Simulation summary

compound; space group; system; theory; remark; surface energy [J/m2]
InSnSb; P3m1; (11-20) surface, 10.7 Å film; HISS+SOC; doubtful: it includes the strain energy of another functional's geometry; 0.39
trinickel aluminide; Pmmn; (100) surface, 4.0 Å slab; r2SCAN; -; 2.07
CoPt2Ni; I4/mmm; (100) surface, 3.8 Å slab; EAM (force field); -; 2.61
Fe3Pt2Ni; P4/mmm; (110) surface, 5.6 Å slab; r2SCAN; -; 2.28
Cs3K2AgSb2; R-3m; (10-10) surface, 8.9 Å film; optPBE-vdW; doubtful: it includes the strain energy of another functional's geometry; 0.41
antifluorite dimagnesium carbide; -; (110) surface, 11.5 Å slab; SCAN; doubtful: it includes the strain energy of another functional's geometry; 1.51
V3W3Mo2; Immm; (010) surface, 6.5 Å film; r2SCAN; -; 3.29
RuRh; P-3m1; (0001) surface, 17.1 Å slab; HISS; doubtful: it includes the strain energy of another functional's geometry; 2.08
TaCu2Zn3; P4/mmm; (110) surface, 8.0 Å slab; r2SCAN+SOC; doubtful: it includes the strain energy of another functional's geometry; 1.75
ZnHfN2; R-3m; (11-20) surface, 9.9 Å slab; PBEsol; -; 1.33
MgPb4S4Se; Imm2; (100) surface, 8.1 Å slab; mBEEF; doubtful: it includes the strain energy of another functional's geometry; 0.31
ScAgTe2; P-3m1; (10-10) surface, 10.8 Å slab; PBEsol; -; 0.52